Compound  Space group  Case  Functional  Remark  Result
Li2BaSi  Pmmn  r2SCAN structure, axes a < c < b  hybrid DFT (HSE06)  its Fermi surface is small, so slight doping could change this greatly  a-axis ρ₀λ figure of merit in the constant-mean-free-path approximation 250 ×10⁻¹⁶ Ω m²; ρ₀λ product along b (constant mean free path approximation) 554 ×10⁻¹⁶ Ω m²; ρ₀λ product along c (constant mean free path approximation) 451 ×10⁻¹⁶ Ω m²; ρ·λ (constant-MFP model, with ρ taken as 3/Tr σ) 374 ×10⁻¹⁶ Ω m²
HfN  Fm-3m  Ru migration by the interstitial mechanism  DFT (r2SCAN)  -  Bader charge on Ru at the saddle point -0.54 e; local magnetic moment on Ru in the transition state 0.0 Bohr magnetons; defect relaxation volume in the saddle-point configuration 25.9 Å3; closest Ru-N contact in the saddle-point configuration 2.01 Å; closest Ru-Hf contact in the saddle-point configuration 2.20 Å
2H-WS₂  -  W-site Na (Na_{W}), atoms exchanged with reservoirs of the pure elements  r2SCAN+rVV10 with HSE06 band edges  not checked against measurements  midgap formation energy 4.54 eV; thermodynamically stable charge state at E_F = E_VBM + E_g/2 -1 e
wurtzite AlN  -  missing N atom (v_{N}), spin magnetic moments of 0 and 1 μB in charge states +1 and 0, respectively  hybrid DFT (HSE06)  -  (1+/0) CTL above the VBM 4.24 eV; (1+/0) CTL below the CBM 1.35 eV
Ga₂O₃  No. 12  β-Ga2O3 structure, b < c < a, β = 104°, (100)[001] shear, other stress components relaxed  DFT (r2SCAN)  -  lowest phonon frequency on a small supercell's q-grid at shear strain γ = 21% (zone-center acoustic modes omitted, negative for an unstable mode) 2.74 THz
SiH₃SiH₂SiH₂ adsorbed on the O-precovered (12.1 nm⁻²), Si-terminated (112) surface of tetragonal MoSi₂  -  supercell area of 1.24 nm²  RPBE//rev-vdW-DF2  the same calculation in rev-vdW-DF2 missed its lab check on clean surfaces; the surface itself rearranges; the layer has a lower arrangement that the search missed; may include a further rebuilding of the surface  formation energy referenced to gas-phase SiH₄ and H₂ 0.56 eV; E_ads − E_ads(clean surface), positive if weaker 0.75 eV
a-HfO₂ film with TaN(001) top and bottom electrodes and 4.8 × 10¹⁴ extra O atoms/cm²  -  -  DFT (r2SCAN)  one small model of the interface  areal density of electrons transferred to the electrode (Bader) -5.71 per nm²
InGaZnO₄ in a low-density amorphous state at 4.75 g/cm³  -  O atom (neighbours Zn at 1.97 Å (which has 4 O), In at 2.06 Å (4 O), In at 2.10 Å (5 O); 2.63 Å from the defect) at an O vacancy (charge +1; the missing O was bonded to 3 In; nearest metals In at 2.1 Å, In at 2.3 Å, In at 2.5 Å, Ga at 3.2 Å and Zn at 3.6 Å)  LAK on r2SCAN geometries  not checked against measurements; a learned potential made the glass; it may ionize in a larger cell; this form is never the stable one in HSE06  ¹⁷O a_iso -103 MHz; oxygen-17 principal hyperfine parameter A of smallest magnitude -97.0 MHz; intermediate-magnitude principal component of the oxygen-17 hyperfine interaction -97.0 MHz; largest-magnitude principal component of the oxygen-17 hyperfine interaction -116 MHz
reaction RuCl2(CO)3(g) + 4 [AlH(CH3)2]2(g) → RuAl6(s) + 2 AlCl(g) + 3 CO(g) + 4 H2(g) + 16 CH3(g)  -  -  CCSD(T) with measured sublimation enthalpies and rev-vdW-DF2's formation energy of the solid  -  ΔH_298K for the reaction 29.14 eV
wurtzite GaN with B on 16.7% of the cation sites  -  (0001) film at -1% biaxial strain, one quasi-random Ga40B8N48 cell, uniform polarization reversal through the layered hexagonal structure  DFT (PBEsol)  not checked against measurements  energy barrier for polarization reversal 431.9 meV per formula unit; end-point energy difference of the switching path (final minus initial) at fixed dopant arrangement 4.0 meV per formula unit
elementary step RuF₅* + H* → RuF₄* + HF* on Ru(0001)  -  -  rev-vdW-DF2  this method puts whole depositions too far uphill  energy of reaction with all species adsorbed separately 0.43 eV
otherwise H-covered GaN(0001), with one In atom in the nearest like top site that isn't bonded to the site  -  reaction CH3* + H* → CH4(g) (recombinative desorption) at two neighbouring top atoms (Ga-CH3 and Ga-H), H on three top atoms in four, 1.05 nm² cell  transition-state theory on HSE06-D3(BJ)//r2SCAN+rVV10  r2SCAN+rVV10 missed its lab check on barriers  base-10 logarithm of the barrier-crossing rate constant in s⁻¹ at 700 °C -0.5; base-10 logarithm of the barrier-crossing rate constant in s⁻¹ at 900 °C 1.8; base-10 logarithm of the barrier-crossing rate constant in s⁻¹ at 1100 °C 3.4
lutetium-doped wurtzite GaN (8.33% of cation sites)  -  zero pressure, single Ga₄₄Lu₄N₄₈ SQS realization, uniform (no nucleation or domain walls) switching through the layered hexagonal structure  DFT (r2SCAN)  the same calculation in r2SCAN+rVV10 missed its lab check; real films switch at far lower fields  E_c (intrinsic, max. path slope, forward) 35.4 MV/cm; backward intrinsic coercive field (maximum-slope estimate from the switching path) 35.4 MV/cm
H-terminated Si₀.₅Ge₀.₅(100)-(2×1) surface with one H per dimer atom  -  etch step (*Si)SiF3 + HF(g) → *SiH + SiF4(g) (HF breaking the last Si-Si back bond; once the site has reacted with 2 HF), site with one Si initially bonded to three F (1.58, 1.59, 1.59 Å) and one Si (2.33 Å), cell area 1.22 nm²  ωB97M-V//r2SCAN+rVV10 with a CCSD(T) cluster correction  not checked against measurements; one random arrangement of the alloy  adsorption energy before reaction (negative if bound) -0.28 eV; E_rxn, isolated reactants to isolated products -1.58 eV; energy of the adsorbed products relative to the separated reactants, before desorption -1.86 eV; energy of the desorbed gaseous product relative to its adsorbed state 0.28 eV
thermal ALD of Al₃Ti on Al-terminated Al₃Ti(110) using TiF₄ and then Al(C₂H₅)₃  -  doses: 10 Pa for 2 s then 100 Pa for 10 s, with 5 s purges  a mean-field microkinetic model on r2SCAN+rVV10//rev-vdW-DF2 (worse than guessing on published processes)  this model missed its lab check; saturation is unsure, as dense layers rebuild the surface; self-limited growth, with solid TiC favoured  net Al loading per cycle at T = 300 °C 1.3 atoms/nm²; net Ti loading per cycle at T = 300 °C 0.62 atoms/nm²
trilayer MoS₂–WS₂–WS₂ stacked AbA–BaB–AcA from the bottom up  -  stacking written from the bottom layer up, anion sites capitalized, lattice mismatch fully accommodated by strain  DFT (LDA)  not checked against measurements; the LDA lacks long-range dispersion  interlayer binding energy per van der Waals gap 12.43 meV/Å²
amorphous mixed oxide of indium, gallium and zinc in the atomic proportions 4:2:3  -  O atom (neighbours Zn at 1.87 Å (which has 4 O), In at 2.06 Å (5 O), In at 2.08 Å (6 O)), quenched structure 2, no defects  LAK ΔSCF on r2SCAN geometries  not checked against measurements; a learned potential made the glass  O 1s XPS binding energy shift vs. the mean over O atoms in the defect-free film -0.51 eV
CsCl-type LaTl  -  r2SCAN-relaxed structure  DFT (PBEsol)  -  Fermi velocity averaged over the Fermi surface 5.54 ×10⁵ m/s
amorphous In-Ga oxide (In:Ga = 1:5)  -  H atom (neighbours Ga at 1.63 Å (which has 3 O), In at 2.19 Å (4 O); nearest O at 2.57 and 2.79 Å) at an O vacancy holding one H (charge 0; as H on metal; the missing O was bonded to 1 In and 2 Ga; nearest metals In at 1.9 Å, Ga at 2.0 Å, Ga at 2.3 Å, Ga at 3.2 Å and Ga at 3.6 Å)  LAK on r2SCAN geometries  a learned potential made the glass; this form is never the stable one in HSE06  s contribution to the local spin moment in the PAW sphere 0.040 electrons
Si at Ti's lattice site in an m-HfO₂(010) stack between TiN(001) electrodes, excess O 3.7 nm⁻²  -  electrode surface layer at interface 1, local coordination 5×N + 1×O, areal concentration 9.4×10¹³ cm⁻²  DFT (PBEsol)  one site in one model  QTAIM atomic charge of Si 3.00 e
t-HfO₂:Dy (P42/nmc) with 6.25% Dy on the cation sublattice and 1.56% charge-compensating V_O on the O sublattice  -  σ = 0, single SQS configuration, Hf₃₀Dy₂O₆₃  DFT (LDA)  not checked against measurements  smallest of the three pseudocubic lattice parameters 5.021 Å; intermediate axis length of the pseudocubic unit cell 5.032 Å; largest pseudocubic lattice parameter 5.083 Å
polar orthorhombic (Pca21) ZrO2 with Ta on 3.12% of the cation sites and N on 1.56% of the anion sites  -  stress-free, one quasi-random Zr31TaO63N cell, single domain, axis 1 the long one and 3 along the polarization as counted from fluorite  hybrid DFT (HSE06)  not checked against measurements  33 component of the piezoelectric stress tensor e -1.41 C/m2; 31 component of the piezoelectric stress tensor e -2.19 C/m2; 32 component of the piezoelectric stress tensor e -1.87 C/m2; 15 component of the piezoelectric stress tensor e -0.36 C/m2; 24 component of the piezoelectric stress tensor e 0.67 C/m2
gaseous TiF3(NH2)  -  name: amidotrifluorotitanium  ωB97X-D3(BJ)  -  Ti–F distance (center to ligand) 1.756 Å; Ti–N distance 1.854 Å; smallest F–Ti–F bond angle 108 deg; largest F–Ti–F bond angle 115 deg; F-Ti-N bond angle (min.) 107 deg; maximum F-Ti-N angle 111 deg
amorphous-phase Hf₂Si₂O₅N₂  -  reaction Si-O + H2O → Si-OH + H-O of one molecule with one Si-O bond, attack at the Si of one SiO3N1 unit, 1.59 Å bond taken as typical, leaving O shared by 2 Si with a bridging angle of 171°  transition-state theory on r2SCAN+rVV10  not checked against measurements; a learned potential made the glass; other bonds change too; the search is unsure in glasses with a metal; the highest of 2 saddles; includes the molecule's move from another atom, where it may react more easily; rough, as the saddle's unstable mode wasn't resolved; the attacked bond doesn't fully break; a higher saddle may lie on the way; no tunnelling or back reaction  log10 of the reaction rate constant k in s⁻¹ at 400 °C, starting from the molecular precursor state beside the bond -7.9; log10 of the reaction rate constant k in s⁻¹ at 900 °C, starting from the molecular precursor state beside the bond 1.1